rock-salt VN in Fm-3m | PBEsol | density of states within about 0.2 eV of the Fermi level: 0.791 states/eV per atom | mean Fermi velocity: 4.545 10⁵ m/s
RbNb<sub>2</sub>O<sub>5</sub> in Cmmm, -2.25% biaxial strain in (001), no Poisson relaxation | r²SCAN | density of states within about 0.2 eV of the Fermi level: 0.187 states/eV per atom | energy relative to the unstrained cell: 20.64 meV/atom | mean in-plane stress, positive in tension: -11.84 GPa
NbMoSe<sub>2</sub>Te<sub>2</sub> in P-6m2, at a pressure of 3 GPa | PBE+D3(BJ) (remark: doubtful: the average over energy may be far from the value at the Fermi level itself, and can even change the other way) | density of states within about 0.2 eV of the Fermi level: 0.816 states/eV per atom
FeCoPt<sub>2</sub> in Cmmm | PBE | density of states within about 0.2 eV of the Fermi level: 0.940 states/eV per atom | mean Fermi velocity: 3.259 10⁵ m/s | spin polarisation near the Fermi level: -58.61 % | largest spin moment on one atom: 3.018 μB | Drude plasma energy (mean over directions): 6.187 eV | resistivity times mean free path, ρλ (mean over directions): 7.974 10⁻¹⁶ Ω m²
Cu3GeO4 in Cm, at 12 GPa | rev-vdW-DF2 | density of states within about 0.2 eV of the Fermi level: 0.798 states/eV per atom
LaTi<sub>2</sub>BiO<sub>6</sub> in R32, (0001)-plane biaxial strain: -0.8% | r²SCAN | density of states within about 0.2 eV of the Fermi level: 0.453 states/eV per atom
NbSSe in P-3m1 | r²SCAN | density of states within about 0.2 eV of the Fermi level: 0.849 states/eV per atom
La<sub>3</sub>Hg in I4/mmm | LAK | density of states within about 0.2 eV of the Fermi level: 1.280 states/eV per atom | mean Fermi velocity: 3.218 10⁵ m/s